Relaxed structures from a DFT study of P on N's site next to interstitial Be in GaN (P63mc)

They can include metastable forms, forms that only their symmetry keeps from distorting, and reference structures, such as a clean host or a free molecule. Many lattices were held, and may come from another functional. Learned potentials proposed many of the starting structures, and made any amorphous part.

A supercell with the defect (155 Ga, 156 N and 1 P atoms, charge +2), relaxed in r2SCAN:
312
Lattice="-12.7358 0 10.3692 0 16.5443 0 -14.3277 8.2721 -5.1846" pbc="T T T"
N -9.548 7.349 -3.232
N -12.735 7.352 -3.231
N -14.328 10.11 -3.231
N -11.142 10.109 -3.232
N -15.921 12.867 -3.232
N -12.735 12.867 -3.231
N -9.55 12.869 -3.232
N -14.328 15.625 -3.231
N -11.143 15.626 -3.231
N -15.922 18.383 -3.223
N -12.735 18.384 -3.231
N -9.551 18.382 -3.231
N -14.328 21.139 -3.227
N -11.14 21.139 -3.232
N -15.922 23.895 -3.227
Ga -11.144 6.434 -2.59
Ga -7.956 6.434 -2.594
Ga -15.918 9.192 -2.594
Ga -12.735 9.191 -2.592
Ga -9.552 9.191 -2.59
Ga -14.326 11.948 -2.593
Ga -11.143 11.947 -2.592
Ga -7.959 11.948 -2.592
Ga -15.918 14.704 -2.594
Ga -12.736 14.704 -2.592
Ga -9.553 14.704 -2.59
Ga -14.325 17.46 -2.595
Ga -11.146 17.459 -2.589
Ga -7.959 17.464 -2.594
Ga -15.918 20.22 -2.595
Ga -12.736 20.219 -2.591
Ga -9.551 20.218 -2.594
Ga -14.326 22.979 -2.593
N -19.105 20.221 -0.669
N -6.368 3.677 -0.645
N -3.188 3.679 -0.647
N -14.33 6.434 -0.637
N -11.145 6.434 -0.639
N -7.96 6.43 -0.645
N -4.776 6.431 -0.645
N -19.104 9.192 -0.64
N -15.923 9.187 -0.637
N -12.736 9.191 -0.639
N -9.551 9.191 -0.637
N -6.369 9.19 -0.637
N -3.184 9.191 -0.638
N -17.513 11.95 -0.639
N -14.33 11.949 -0.638
N -11.144 11.95 -0.638
N -7.961 11.948 -0.638
N -4.776 11.949 -0.635
N -19.104 14.707 -0.637
N -15.924 14.711 -0.637
N -12.736 14.707 -0.639
N -9.551 14.707 -0.638
N -6.368 14.708 -0.638
N -3.185 14.708 -0.638
N -17.523 17.474 -0.617
N -14.33 17.464 -0.64
N -11.144 17.465 -0.638
N -7.957 17.466 -0.645
N -4.779 17.466 -0.644
N -15.935 20.226 -0.617
N -12.741 20.222 -0.636
N -9.55 20.223 -0.645
N -17.517 22.964 -0.617
Ga -3.184 1.84 -0.001
Ga 0 1.839 0
Ga -11.144 4.598 -0.001
Ga -7.961 4.596 0.002
Ga -4.775 4.597 0.003
Ga -1.593 4.596 -0.001
Ga -15.918 7.354 -0.005
Ga -12.735 7.356 -0.001
Ga -9.553 7.354 -0.001
Ga -6.369 7.353 -0.002
Ga -3.183 7.354 -0.001
Ga -0.001 7.352 0
Ga -17.51 10.115 -0.003
Ga -14.328 10.111 -0.003
Ga -11.144 10.113 0
Ga -7.961 10.111 0
Ga -4.776 10.109 -0.004
Ga -1.593 10.111 0
Ga -19.104 12.866 -0.001
Ga -15.92 12.869 -0.002
Ga -12.737 12.868 -0.001
Ga -9.553 12.868 -0.001
Ga -6.372 12.869 -0.007
Ga -3.182 12.87 -0.004
Ga -0.002 12.869 0
Ga -17.513 15.624 -0.004
Ga -14.326 15.623 -0.003
Ga -11.143 15.626 0
Ga -7.961 15.625 -0.001
Ga -4.776 15.626 -0.001
Ga -1.593 15.626 0
Ga -19.105 18.41 -0.037
Ga -15.913 18.379 -0.008
Ga -12.735 18.382 -0.002
Ga -9.552 18.384 -0.001
Ga -6.369 18.383 0.002
Ga -17.536 21.128 -0.039
Ga -14.328 21.145 -0.004
Ga -19.105 23.91 -0.009
N -19.106 7.355 1.947
N -22.286 18.382 1.949
N -15.921 18.383 1.948
N -6.368 1.839 1.953
N -3.184 1.838 1.952
N -11.154 4.594 1.953
N -7.962 4.595 1.953
N -4.777 4.595 1.953
N -15.945 7.318 1.954
N -12.743 7.348 1.954
N -9.552 7.351 1.953
N -6.368 7.353 1.956
N -3.185 7.354 1.957
N -20.697 10.11 1.95
N -17.512 10.108 1.951
N -14.335 10.103 1.953
N -11.145 10.109 1.954
N -7.958 10.111 1.962
N -4.777 10.106 1.955
N -22.283 12.876 1.953
N -19.103 12.873 1.954
N -15.924 12.876 1.953
N -12.737 12.866 1.954
N -9.55 12.866 1.958
N -6.371 12.87 1.954
N -3.181 12.868 1.955
N -14.332 15.626 1.952
N -11.146 15.625 1.954
N -7.959 15.625 1.957
N -4.776 15.623 1.961
N -20.676 15.663 1.955
N -17.531 15.663 1.954
N -12.739 18.384 1.952
N -9.552 18.383 1.952
N -19.104 18.625 2.029
N -20.486 21.02 2.029
N -17.722 21.021 2.028
N -14.372 21.137 1.954
N -22.265 23.862 1.954
Ga -4.775 0.921 2.589
Ga -9.554 3.674 2.593
Ga -6.368 3.676 2.593
Ga -3.183 3.675 2.592
Ga -14.328 6.433 2.597
Ga -11.144 6.433 2.592
Ga -7.961 6.431 2.592
Ga -4.776 6.431 2.591
Ga -17.542 6.457 2.609
Ga -22.284 9.188 2.593
Ga -19.106 9.208 2.593
Ga -15.923 9.187 2.592
Ga -12.736 9.19 2.593
Ga -9.555 9.188 2.59
Ga -6.368 9.188 2.59
Ga -3.184 9.188 2.589
Ga -23.878 11.947 2.594
Ga -17.509 11.948 2.593
Ga -14.328 11.948 2.592
Ga -11.144 11.947 2.592
Ga -7.959 11.949 2.589
Ga -4.776 11.947 2.554
Ga -20.695 11.95 2.594
Ga -22.285 14.711 2.593
Ga -19.103 14.704 2.598
Ga -15.921 14.71 2.592
Ga -12.736 14.703 2.592
Ga -9.555 14.705 2.591
Ga -6.37 14.705 2.589
Ga -3.183 14.704 2.59
Ga -20.726 17.475 2.612
Ga -17.479 17.476 2.611
Ga -14.314 17.455 2.594
Ga -11.142 17.462 2.592
Ga -7.959 17.463 2.592
Ga -22.292 20.184 2.611
P -19.104 20.222 2.59
Ga -15.917 20.186 2.61
Ga -12.741 20.218 2.592
Ga -23.879 22.977 2.598
Ga -20.669 22.999 2.611
N -19.103 20.222 4.292
N -12.739 3.677 4.543
N -9.552 3.677 4.545
N -6.369 3.678 4.545
N -20.69 6.433 4.542
N -17.518 6.434 4.541
N -14.331 6.433 4.545
N -11.144 6.435 4.545
N -7.957 6.438 4.548
N -25.471 9.191 4.545
N -22.285 9.188 4.543
N -19.104 9.192 4.543
N -15.922 9.189 4.543
N -12.736 9.191 4.545
N -9.551 9.192 4.546
N -23.879 11.949 4.545
N -20.696 11.949 4.545
N -17.512 11.95 4.545
N -14.328 11.949 4.545
N -11.139 11.95 4.549
N -25.471 14.707 4.545
N -22.285 14.71 4.543
N -19.103 14.71 4.546
N -15.922 14.71 4.543
N -12.736 14.707 4.546
N -9.552 14.706 4.547
N -23.878 17.465 4.545
N -20.696 17.47 4.543
N -17.51 17.47 4.542
N -14.329 17.465 4.544
N -11.144 17.464 4.545
N -7.959 17.459 4.548
N -25.467 20.222 4.545
N -22.282 20.218 4.543
N -15.925 20.218 4.541
N -23.877 22.977 4.546
N -6.358 9.201 4.568
N -7.946 11.953 4.568
N -6.366 14.693 4.567
Ga -6.346 12.856 5.148
Ga -9.552 1.839 5.184
Ga -6.37 1.842 5.18
Ga -17.484 4.615 5.163
Ga -14.318 4.6 5.189
Ga -11.142 4.598 5.185
Ga -7.961 4.596 5.184
Ga -6.366 7.35 5.181
Ga -22.297 7.36 5.191
Ga -19.105 7.37 5.198
Ga -15.912 7.361 5.189
Ga -12.734 7.355 5.185
Ga -9.553 7.353 5.184
Ga -23.88 10.113 5.185
Ga -20.698 10.114 5.187
Ga -17.51 10.115 5.187
Ga -14.327 10.112 5.184
Ga -11.146 10.112 5.184
Ga -7.968 10.107 5.178
Ga -25.473 12.868 5.186
Ga -22.289 12.868 5.185
Ga -19.104 12.866 5.186
Ga -15.92 12.868 5.185
Ga -12.737 12.869 5.184
Ga -9.553 12.873 5.181
Ga -23.882 15.624 5.187
Ga -20.697 15.614 5.191
Ga -17.51 15.616 5.19
Ga -14.326 15.623 5.186
Ga -11.146 15.628 5.184
Ga -7.966 15.625 5.181
Ga -25.475 18.383 5.187
Ga -22.299 18.377 5.198
Ga -19.103 18.352 5.165
Ga -15.908 18.377 5.197
Ga -12.733 18.383 5.186
Ga -23.889 21.146 5.191
Ga -20.722 21.157 5.164
Ga -25.475 23.9 5.186
N -12.734 1.838 7.137
N -9.546 1.831 7.137
N -17.525 4.588 7.099
N -14.33 4.595 7.135
N -11.143 4.594 7.137
N -19.102 7.353 7.138
N -15.92 7.35 7.136
N -12.734 7.353 7.137
N -9.548 7.354 7.137
N -20.695 10.109 7.138
N -17.511 10.109 7.138
N -14.327 10.11 7.137
N -11.14 10.112 7.138
N -19.102 12.869 7.138
N -15.918 12.869 7.138
N -12.725 12.867 7.138
N -9.508 12.865 7.14
N -20.694 15.63 7.138
N -17.513 15.629 7.137
N -14.327 15.625 7.137
N -11.137 15.621 7.138
N -19.102 18.401 7.1
N -15.918 18.383 7.137
N -20.68 21.131 7.1
Ga -11.143 0.918 7.779
Ga -15.918 3.674 7.774
Ga -12.734 3.675 7.78
Ga -17.51 6.434 7.774
Ga -14.324 6.434 7.779
Ga -11.144 6.431 7.778
Ga -19.104 9.195 7.78
Ga -15.919 9.191 7.778
Ga -12.737 9.191 7.778
Ga -9.564 9.182 7.779
Ga -17.51 11.948 7.778
Ga -14.324 11.947 7.777
Ga -11.138 11.947 7.778
Ga -19.104 14.704 7.779
Ga -15.919 14.704 7.778
Ga -12.735 14.705 7.778
Ga -17.508 17.464 7.775
Ga -14.322 17.46 7.78
Ga -19.102 20.221 7.783
N -12.737 3.677 9.73
N -14.329 6.434 9.73
N -12.736 9.192 9.731
N -14.327 11.948 9.731
N -12.736 14.706 9.731
N -14.329 17.464 9.731
